Ge4SSe2Te (space group Pm) by LDA (remark: doubtful: it includes the strain energy of another functional's geometry) => heat of formation -0.17 eV/atom
MgSiAs2 (space group Pna21) by LDA => heat of formation -0.29 eV/atom
yttrium hafnium oxide Y2HfO5 (space group Cmcm) by MACE-MPA-0 (machine-learned potential) => heat of formation -3.72 eV/atom
intermetallic Mn2AuPd (space group Pmmm) by optB86b-vdW (remark: doubtful: it includes the strain energy of another functional's geometry) => heat of formation -0.10 eV/atom